1. CaCsCO₃F (P-6m2): r2SCAN meta-GGA lowest q = 0 optical phonon frequency ν_opt (minus sign if imaginary) -99.16 cm^-1, average high-frequency dielectric constant 2.528, polarization-averaged long-wavelength refractive index 1.590, birefringence Δn (n_e − n_o) -0.107